perovskite cell of 8 BaZrO3 units with 4 of its zirconium atoms replaced by hafnium, unstressed P2/m structure, one quasi-random configuration, a ≤ b ≤ c in pseudocubic notation by DFT (LDA) (remark: the same calculation in r2SCAN+rVV10 missed its lab check; its symmetry isn't settled) → frequency of the soft mode polarized along a 111 cm^-1, soft-mode wavenumber along b 109 cm^-1, soft-mode frequency along the c axis 116 cm^-1, proportion of the ionic dielectric response along a arising from the soft phonon 0.29, soft-mode share of the b-axis lattice permittivity 0.32, soft-mode dielectric strength normalised to the sum over all polar phonons (E ∥ c) 0.25